Calculated properties

vapor-phase SiF2 insertion into a bond of RuCl2(CO)3 producing Ru(SiClF2)Cl(CO)3 by ωB97X-D3(BJ) → d(Ru-Cl) for the reacting bond of reactant 1 2.31 Å, MBO(Ru–Cl) for the reacting bond in the first reactant 0.95, Hirshfeld charge q_Ru in reactant 1 0.39 e